Simulation summary

Within the study of a defect (r²SCAN, against HSE06's band edges), N at an interstitial site (N_{i}) in wurtzstannite Cu2GeHgS4 is found to have an E_form (mid-gap Fermi level, growth conditions favoring the defect) of 3.45 eV and a midgap interstitial formation energy E_form relative to the elemental phase of 2.42 eV. Within the study of a defect (r²SCAN+rVV10, against HSE06's band edges), As on Te's site in ZnTe in P6422 is found to have an E_form (mid-gap Fermi level, growth conditions favoring the defect) of 0.10 eV. Zn at an interstitial site (Zn_{i}) in GeSi3 in P-4m2 was studied in the study of a defect (r²SCAN, against HSE06's band edges), where its E_form (mid-gap Fermi level, growth conditions favoring the defect) equals 2.28 eV and its midgap interstitial formation energy E_form relative to the elemental phase equals 2.28 eV. Ag at an interstitial site (Ag_{i}) in CdHg2MgSe4 in I-42m was studied in the study of a defect (r²SCAN+rVV10, against HSE06's band edges), where its E_form (mid-gap Fermi level, growth conditions favoring the defect) equals 0.31 eV and its midgap interstitial formation energy E_form relative to the elemental phase equals 0.31 eV. C at an interstitial site (C_{i}) in kyanite (Al2O5Si) in P-1 was studied in the study of a defect (r²SCAN, against HSE06's band edges), where its E_form (mid-gap Fermi level, growth conditions favoring the defect) equals 7.22 eV and its midgap interstitial formation energy E_form relative to the elemental phase equals 7.22 eV. Within the study of a defect (r²SCAN, against HSE06's band edges), P at an interstitial site (P_{i}) in La3O6Y in R-3 is found to have an E_form (mid-gap Fermi level, growth conditions favoring the defect) of 1.98 eV and a midgap interstitial formation energy E_form relative to the elemental phase of 1.37 eV. A W-on-As substitution (WAs) in realgar (As4S4) in P21/c was studied in the study of a defect (r²SCAN+rVV10, against HSE06's band edges), where its E_form (mid-gap Fermi level, growth conditions favoring the defect) equals 4.19 eV. Within the study of a defect (r²SCAN+rVV10, against HSE06's band edges), a N-on-Se substitution (NSe) in MoSe8W3 in P-6m2 is found to have an E_form (mid-gap Fermi level, growth conditions favoring the defect) of 1.42 eV.